Calculated properties

We ran PBE0-D3(BJ)//ωB97X-D3(BJ) on the gas-phase dissociative ionization e⁻ + InMe3(C2H4) → InMe2(C2H4)⁺ + CH3 + 2 e⁻ (remark: not checked against measurements) and found that its 0 K thermochemical threshold energy is 8.02 eV.
We ran DFT (r2SCAN) on the 10 O atoms (those within 4 Å of the defect) at an O vacancy holding one H (charge -1; as H on metal; the missing O was bonded to 1 In, 1 Ga and 1 Zn; nearest metals Zn at 1.6 Å, Ga at 2.1 Å, In at 2.7 Å, In at 3.6 Å and In at 3.7 Å) in low-density amorphous structure of InGaZnO4 at 5.24 grams per cubic centimetre (remark: not checked against measurements; a learned potential made the glass; metals trap two of the electrons, and in HSE06 such forms are almost never as stable as charge +1; includes a lasting rearrangement of the glass; without the cell's charged background, about 0.2 eV higher per unit of positive charge) and found that its mean initial-state ΔEB(O 1s) relative to the same atoms with no defect is 0.06 eV.
When one N atom filling a single Ti vacancy 1.1 Å beneath the Si/Ti-terminated (0001) facet of Ti5Si3 (N shifts off the site during geometry optimization) is calculated with RPBE on rescaled rev-vdW-DF2 geometries (remark: the same calculation in rev-vdW-DF2 missed its lab check on pure metals; not fully relaxed; a whole plane shifted sideways, so it may depend on the slab's size), the ΔE_sub (N from NH3(g) − 3/2 H2(g), Ti to Ti(s)) is 2.68 eV and the energy of segregation from the corresponding site 3.8 Å deep to this site (negative if favorable) is -1.07 eV.
When the reaction EtCpH* → (EtCp)* + H* on Si-terminated NiSi2(111) (EtCpH: 1-ethylcyclopentadiene) is calculated with RPBE//rev-vdW-DF2, the activation energy (Ea) relative to the adsorbed reactant state is 0.93 eV and the energy of the activated complex relative to the reactant in the gas phase is 0.72 eV.
When the etch step F2(g) → 2 F (together on a further Si), with the surface's Si-Si and Si-H parted (the first reaction of F2 near the Si-Si dimer bond of (*Si)2(*SiH)SiF) on Si(100)-(2×1):H with one H on each dimer atom (1.18 nm^2 surface supercell) is calculated with rev-vdW-DF2//r²SCAN+rVV10 (remark: r2SCAN+rVV10 missed its lab check on barriers; another bond may react more easily; the saddle may be that of another motion), the intrinsic barrier from the adsorbed state is 0.00 eV, the TS energy relative to separated reactants is -0.12 eV and the overall barrier (largest rise from any state to a later one) is 0.00 eV.
We ran rev-vdW-DF2//r²SCAN+rVV10 on the reaction Zr* + F* + HCOOH(g) → Zr(HCOO)* + HF(g) at a top Zr atom (originally bonded to 6 F) on (-111)-oriented β-ZrF4 surface (1.80 nm^2 surface supercell) (remark: not checked against measurements) and found that its reaction energy of the ligand's uptake is 0.20 eV.
We ran B3LYP-D4/C-PCM on the intermediate in the aqueous cleavage of the Ge-O bond of GeH(GeH3)2-OH (a cluster model of germanium) by H3PO4 (3 further explicit waters, etchant at 1 mol/L, associative path; at this point: adduct) and found that its Ge–O(leaving group) distance is 2.520 Å.
When an N atom (bonded to 3 H, and to Ir of the surface) of intact adsorbed NH3 on bare Ir(111) (coverage 0.98 per nm²) is calculated with r²SCAN on r²SCAN+rVV10 geometries, the ground-state q_Bader(N) is -1.19 e, the q_Bader(N) with the core hole (hole charge included) is -1.31 e and the change in adsorbate Bader electron population from the ground state to the core-hole state (overestimates electron transfer) is 0.47.
When Ta on Al's site in GaAl7N8 [Cm] (an ordered alloy, on the 4b site with 4 N neighbours at a mean 1.89 Å) is calculated with DFT (r2SCAN), the Bader charge of the Ta atom in charge state +2 is 2.56 e, the Bader charge of the Ta atom in charge state +1 is 2.20 e and the Bader charge of the Ta atom in charge state 0 is 1.81 e.
When the reaction Si-N + H2O → Si-OH + H-N of one molecule with one Si-N bond in amorphous SiBCN network in which 8% of the atoms are hydrogen (simulation cell Si28B24N54C8H10) (one bond chosen for a low-lying TS, d(Si–N) = 1.84 Å, ∠Si–N–Si = 108° and 129° from this bond, 4 N on the attacked Si, 3 Si on the leaving N) is calculated with rev-vdW-DF2 on r²SCAN+rVV10 geometries (remark: not checked against measurements; the glass is a bond-switching model; this glass's gap and easiest reactions may be those of defects), the insertion energy of the intact molecule from the gas phase to a site beside the bond in the empty glass is -0.84 eV.
We ran PBE0-D3(BJ)//ωB97X-D3(BJ) on vapor-phase SiH4 addition to MoO2Cl2 producing MoH(O)(SiH3O)Cl2 (remark: not checked against measurements) and found that its enthalpy change of the reaction at 298 K is -35.9 kJ/mol.
When cyclo[CH(SiCl2)CHCHCHCH]* → cyclo[CH(SiCl)CHCHCHCH]* + Cl* on Ni-terminated δ-Ni2Si(100) (axes b < a < c) is calculated with optB88-vdW//rev-vdW-DF2 (remark: not checked against measurements), the energy change of the surface reaction, each species adsorbed on its own is 0.07 eV.